We ran PBE0-D3(BJ)/SMD//B3LYP-D4 with no outer waters on [Co(H₂O)₆]³⁺ + HO₂⁻ ⇌ [Co(HO₂)(H₂O)₅]²⁺ + H₂O in water (ligand, in any protonation state: peroxide) (remark: the same calculation in ωB97M-V/SMD missed its lab check; the method's mean absolute error on like measurements is 8.8 log units; a ligand is largely a radical, so the oxidation state is only formal) and found that its base-10 logarithm of the binding constant K at 25 °C is 45.5.